First-principles data

- free-standing HfO2 slab (parent phase: monoclinic P21/c, orientation: (100), cation layers: 6), under +1.5% biaxial strain, clean surfaces: HSE06 on r2SCAN+rVV10 geometries (remark: this method missed its lab check; the k-mesh can miss a band edge) ionisation potential from the bulk valence band maximum averaged over the two faces 8.74 eV
- interstitial H in amorphous In-Ga-Zn oxide (In:Ga:Zn = 2:3:1), 174-atom sample no. 2, Fermi level at the conduction band minimum, against ½H2: HSE06 (remark: a learned potential made the glass; not checked against measurements) defect formation energy at the lowest-energy site, q = +1 -1.36 eV, minimum formation energy across sites in the -1 charge state, excluding non-hydride configurations at -1 0.38 eV
- oxygen-deficient Y-doped rutile TiO2 (2 Ti-site Y and 1 O vacancy in 8 f.u.), lowest-energy configuration found, (101) film epitaxially strained to SnO2, space group P1, ideal rutile axes, single domain at 0 K and constant strain: r2SCAN+rVV10 with PBEsol's Born charges and ε∞ (remark: this method missed its lab check; undoped rutile TiO2 comes out much too soft) ΔD/(ε0 ΔE) normal to the film between E = ±1 MV/cm 39.5, field-induced polarization perpendicular to the film at 1 MV/cm, for the stiffer field polarity 3.39 μC/cm2, energy density ∫E dP on charging to 1 MV/cm in the stiffer of the two out-of-plane directions 1.68 J/cm³
- the reaction CHOH* → COH* + H* on Al/Rh-terminated RhAl(110): RPBE//rev-vdW-DF2 activation energy from the adsorbed reactant 0.75 eV
- gas-phase reaction Al(N(CH3)2)I2 → AlHI2 + CH3NCH2: CCSD(T)//PBE0-D3(BJ) (remark: not checked against measurements) 298 K enthalpy of reaction 186.1 kJ mol⁻¹
- product complex of the gas-phase ligand exchange Rh(acac)(cod) + Si2H6 → RhH(cod) + CH3C(O)CHC(CH3)OSiH2SiH3, singlet; acac: acetylacetonate, cod: 1,5-cyclooctadiene: PBE0-D3(BJ)//ωB97X-D3(BJ) (remark: not checked against measurements) relative enthalpy at 298 K (vs. separated reactants) -36.0 kJ mol⁻¹
- titanium trialuminide (space group I4/mmm, no. 139), slip by [1-10] on (112), interplanar spacing 2.29 Å at the slip plane: LDA on r2SCAN geometries (remark: not checked against measurements) γus (normal relaxation only) 925 mJ/m²
- CH2NH2(a) → CH2(a) + NH2(a), CoSi(100), Co/Si termination: harmonic transition-state theory on r2SCAN+rVV10//rev-vdW-DF2 (remark: the same calculation in rev-vdW-DF2 missed its lab check on barriers; the energy of spin polarization is rev-vdW-DF2's; the slab's lower magnetic state isn't used) log10(k_rev/s⁻¹) at 300 °C, per site at unit coverages 1.5